First-principles data

PbCdSe2 in R-3m, +2% uniaxial strain along [0001]; GW (G₀W₀@r2SCAN); calculated direct band gap 1.415 eV
Cl5Cs2Mo in P4/mmm, tetragonal; SCAN (remark: not the ground state); maximum site-projected spin moment 2.546 μ_B
Hg2Mn2S3Te in Pm, monoclinic; HSEsol; cell volume per atom 24.4 Å³ per atom
PtTa5 in Cmmm, orthorhombic; rev-vdW-DF2 (remark: doubtful: it includes the strain energy of another functional's geometry); formation energy per atom -0.23 eV per atom
Sr2HfPtO6 in C2/m; PBEsol (remark: doubtful: two programs disagree under PBEsol); Voigt–Reuss–Hill shear modulus 54.55 GPa; E_Hill 148.6 GPa; ν (Hill average) 0.362; longitudinal wave speed cL in a polycrystal 5.488 km/s; S-wave velocity of the polycrystalline material 2.551 km/s; Debye temperature ΘD from the average sound velocity 365.9 K
Ag2AlAsS4 in P1, triclinic; LDA (remark: doubtful: it includes the strain energy of another functional's geometry); formation energy per atom -0.42 eV per atom
In2Ga2AsSb3 in Pmm2; r²SCAN (remark: without LO-TO splitting); highest-frequency Γ mode without LO–TO splitting 224 cm^-1
CsF6FrPb2 in Fm-3m, cubic, ε_biax = -1.6% in the (111) plane; B3LYP; lowest zone-centre optic mode frequency (negative when imaginary) -59.05 cm^-1
AlMoTi3W in I4/mmm, tetragonal; HSEsol; DOS within ~0.4 eV of EF 0.700 states/eV per atom; largest normal-mode wavenumber at the simulation cell's Brillouin-zone center 333.3 cm^-1
PtTiW2 in Ama2, orthorhombic; mBEEF; cell volume per atom 15.2 Å³ per atom
AlNbO6Sr2 in Fm-3m, cubic; PBEsol (remark: doubtful: two programs disagree under PBEsol); lowest zone-centre optic mode frequency (negative when imaginary) -47.83 cm^-1
MoO5V in P4/n, tetragonal; LDA; net magnetization 0.10 μ_B/atom